With r2SCAN+rVV10, we obtain for Rb3Mg4Sb5O18 (C2) (ISPIN = 1) a bulk modulus of 56 GPa. With DFT-PBE, we obtain for CaGd2BeO5 (I4/mcm) an energy of formation of -3.10 eV per atom. With r2SCAN+rVV10, we obtain for VTcI6 (P42/m) a volume of 37.1 Å³ per atom. With DFT-r2SCAN, we obtain for Heusler ScNi2Al a shear modulus of 67 GPa and a Young's modulus of 174 GPa. With DFT-PBE, we obtain for Ta3Ni4Si4 (Immm) a net moment of 0.00 μB per atom. Calculations on Cs3AgO2 (C2/c) with DFT-HSE06 yield a theoretical least direct gap of 2.60 eV. Calculations on LuCl2 (P42/mnm) with DFT-r2SCAN yield a net moment of 0.00 μB per atom. Calculations on GdAuSb (P63/mmc) with r2SCAN+rVV10 yield a volume of 24.5 Å³ per atom. Calculations on iron(III) molybdate (Fe2Mo3O12) (Pm) with PBE+U yield a volume of 21.4 Å³ per atom. With r2SCAN+rVV10, we obtain for NaBe2F5 (C2) an energy of formation of -3.38 eV per atom. Calculations on strontium metavanadate (SrV2O6) (Pmn21) with r2SCAN+rVV10 yield a bulk modulus of 14 GPa. Calculations on K2Pt4Zn3 (Ibam) with DFT-r2SCAN yield an energy of formation of -0.18 eV per atom. Calculations on K2PdSe2 (Immm) with r2SCAN+rVV10 yield a density of 4.30 g/cm³, an energy above competing phases of -63 meV/atom and a cohesive energy of 3.39 eV/atom. Calculations on chalcopyrite LiInTe2 (I-42d) with r2SCAN+rVV10 yield a density of 4.79 g/cm³, an energy above competing phases of -31 meV/atom and a cohesive energy of 3.07 eV/atom. Measurements on LiInTe2 (I-42d) find a density of 4.87 g/cm³ (tetragonal). Calculations on double perovskite Ba2TmRuO6 with DFT-r2SCAN yield a volume of 14.2 Å³ per atom. With DFT-HSE06, we obtain for Ca2PdI2 (P-3m1) a theoretical band gap of 1.02 eV. Calculations on LiYS2 (R-3m) with DFT-PBE yield a volume of 20.5 Å³ per atom. Calculations on Ta4ReNi4Os (P4mm) with DFT-PBE yield a volume of 14.5 Å³ per atom. Calculations on Ni2CdB2 (Cmmm) with DFT-r2SCAN yield a shear modulus of 76 GPa and a Young's modulus of 199 GPa. With DFT-r2SCAN, we obtain for Gd2AuGe (Amm2) a net moment of 3.67 μB per atom. With r2SCAN with independent particles and HSE06's gap, we obtain for strontium hexafluorozirconate (SrZrF6) (Cmme) (gap: HSE06, wavelength: 589, thickness: 500) an electronic permittivity by independent particles of 2.34. Calculations on Sr2ZnO2Br2 (I4/mmm) with HSEsol yield a volume of 19.4 Å³ per atom. Calculations on Co7Ge (P-6m2) with DFT-r2SCAN yield a density of 9.16 g/cm³, an energy above competing phases of 63 meV/atom, a cohesive energy of 4.58 eV/atom and a states at Fermi level of 0.86 per eV per atom. Calculations on Ac2NiH6 (P21/m) with DFT-r2SCAN yield an energy of formation of -0.58 eV per atom.